We ran r2SCAN shifted to the HSE06 gap on MoO₃ in P1̄, #2 and found that its refractive index at 589 nm (nearly perpendicular to the ab plane) is 2.40, its refractive index at 589 nm (at 11° from b) is 2.49 and its refractive index at 589 nm (at 3° from a) is 2.61.
When BaGaIrO₆ in P312, #149 is calculated with r2SCAN shifted to the HSE06 gap, the refractive index at 589 nm (across c) is 2.77 and the refractive index at 589 nm (along c) is 2.63.